Simulation summary

compound & case & method & remark & result \\
\hline
diamond (carbon) & V$_{C}$, charge -1, spin 3/2, about Td symmetry, nucleus: C with 4 C at 1.54 to 1.55 Å, 2.44 Å from the atom with the most spin, mean of 12 alike & DD-PBE0 on HSE06 geometries & - & isotropic ¹³C hyperfine coupling a 10.4 MHz; axial ¹³C hyperfine coupling b (A∥ = a + 2b) 1.44 MHz; net spin on the atom (in its Voronoi cell) 0.032 electrons \\
4H-silicon carbide & H$_{i}$-P$_{C}$ pair, 4H polytype, charge +1, spin 1/2, on the hexagonal site of C, about Cs symmetry, nucleus: C with 4 Si at 1.85 to 1.89 Å, 3.69 Å from the atom with the most spin & r2SCAN on HSE06 geometries & this charge is never the stable one; in a test radical the isotropic part was over 25% off the all-electron value & isotropic ¹³C hyperfine coupling a 30.0 MHz; axial ¹³C hyperfine coupling b (A∥ = a + 2b) 3.34 MHz \\
baddeleyite-type hafnium oxide & V$_{O}$-C$_{O}$ pair, charge +1, spin 1/2, on the O site with 4 Hf at a mean 2.20 Å and the O site with 3 Hf at a mean 2.08 Å, about C1 symmetry, nucleus: C with 4 Hf at 2.12 to 2.37 Å, part of the defect and with the most spin & DD-PBE0 on HSE06 geometries & this charge is never the stable one & isotropic ¹³C hyperfine coupling a 28.2 MHz; axial ¹³C hyperfine coupling b (A∥ = a + 2b) 58.1 MHz; net spin on the atom (in its Voronoi cell) 0.685 electrons \\